Simulation summary

1. In4P2AsSb (P3m1), (11-20) face, 10.7-Å-thick slab: hybrid DFT (HSE06) ionisation energy 5.16 eV
2. Cu2ZnGeS2Se2 (Pmn2_1), (110) face, 10.0-Å-thick slab: DFT (PBEsol) ionisation energy 4.98 eV